DFT results

CrCuO$_3$SSr$_2$ (P4/nmm) / HSEsol / calculated band gap 2.96 eV